First-principles data

We ran harmonic transition-state theory on r2SCAN+rVV10//rev-vdW-DF2 on the reaction Ru(Me-amd)2(CO)* → Ru(Me-amd)2* + CO* on Ru(0001) (Me-amd: N,N'-dimethylacetamidinate) (remark: the same calculation in rev-vdW-DF2 missed its lab check on barriers; an earlier saddle may be higher) and found that its log10 of the forward rate constant in s⁻¹ at 200 °C is 10.0, its log10 of the forward rate constant in s⁻¹ at 300 °C is 10.8, its log10 of the forward rate constant in s⁻¹ at 400 °C is 11.4 and its log₁₀(k_−1/s⁻¹), reverse step, per site with θ = 1 for each reacting adsorbate, T = 300 °C is 8.7.
We ran harmonic transition-state theory on RPBE//rev-vdW-DF2 on the reaction SiH2F* → SiH2* + F* on Mo(321) and found that its log10 of the forward rate constant in s⁻¹ at 200 °C is 5.6, its log10 of the forward rate constant in s⁻¹ at 300 °C is 7.0, its log10 of the forward rate constant in s⁻¹ at 400 °C is 7.9 and its log₁₀(k_−1/s⁻¹), reverse step, per site with θ = 1 for each reacting adsorbate, T = 300 °C is 3.4.